Computed values

formula, space group, system, method, remark, result, observed
Cd3ZnSe3Te, Pmm2, -, PBEsol, -, B_0 52 GPa, -
Pb4Sn3S6Se, Cm, -, SevenNet-0 (machine-learned potential), -, average volume per atom 27 Å³/atom, -
Cu4Sc3, "I4/mmm, no. 139", -, r2SCAN, -, lattice parameter along the a axis 3.292 Å; c-axis lattice parameter 21.02 Å; volumetric mass density 5.673 g/cm³; nearest-neighbor distance averaged over all atoms 2.670 Å; shortest center-to-vertex distance in the Sc coordination polyhedron 2.694 Å; largest Sc–ligand distance in the first coordination shell 2.750 Å, -
HfPdSc2, "P4/mmm, no. 123", -, PBEsol+DMFT, -, largest local d moment surviving at long times in the paramagnet 0.015 μB; maximum instantaneous local moment of a d shell 0.736 μB; mass enhancement factor 1.001, -
Cd2Hg4S3Se3, "Cm, no. 8", -, PET-MAD-S 1.6 (machine-learned potential), -, shear modulus (VRH average) 13.47 GPa; Hill-averaged Young's modulus 37.11 GPa; Poisson's ratio (Voigt–Reuss–Hill average) 0.378; longitudinal wave speed c_L in a polycrystal 3.175 km s⁻¹; shear sound speed (polycrystalline) 1.406 km s⁻¹; Debye temperature from elastic wave velocities 156.3 K, -
gamma′-Ni3Al, Pm-3m, -, r2SCAN, -, electronic density of states near the Fermi level (within about 0.2 eV) 0.557 states/eV per atom; average electron speed at the Fermi level 3.160 10⁵ m/s; spin polarization near the Fermi level -62.79 %; shear modulus (VRH average) 102.0 GPa; Hill-averaged Young's modulus 261.9 GPa; C11 276.1 GPa, "shear modulus = 77.8 GPa (L1_2), Young's modulus = 203.1 GPa (L1_2), C11 = 223 GPa (L1_2, single crystal, 298 K)"
Mo2S8TaTi, "P-6m2, no. 187", +1.6% axial strain in the [1-100] direction, r2SCAN+D3(BJ), -, lattice parameter along the a axis 3.281 Å; c-axis lattice parameter 24.35 Å; volumetric mass density 5.004 g/cm³; nearest-neighbor distance averaged over all atoms 2.424 Å; shortest center-to-vertex distance in the S coordination polyhedron 2.412 Å; largest S–ligand distance in the first coordination shell 2.462 Å, -
C12H12S4, "P21/c, no. 14", -, optB88-vdW, -, electron band mass 2.93 m_e, -
Tl2O6BrCl, R3m, -, MACE-MPA-0 (machine-learned potential), -, shear modulus (VRH average) 7.16 GPa; Hill-averaged Young's modulus 18.92 GPa; C11 41.29 GPa; C12 21.05 GPa; C13 13.35 GPa; C33 14.06 GPa, -
C5H4N2O3S2, P-1, "-3.6% biaxial strain in the (001) plane, other dimensions held", r2SCAN+D3(BJ), -, nearest-neighbor distance averaged over all atoms 1.231 Å; shortest center-to-vertex distance in the S coordination polyhedron 1.727 Å; largest S–ligand distance in the first coordination shell 1.750 Å, -
BMoW, "P4/mbm, no. 127", -, HSE06, -, electronic density of states near the Fermi level (within about 0.4 eV) 0.439 states/eV per atom; shear modulus (VRH average) 174.3 GPa; Hill-averaged Young's modulus 446.5 GPa; C11 565.1 GPa; C12 225.6 GPa; C13 229.0 GPa, -
MoRhW2, "R-3m, no. 166", -, MACE-MPA-0 (machine-learned potential), without LO-TO splitting, highest optical phonon frequency at Γ 151 cm⁻¹, -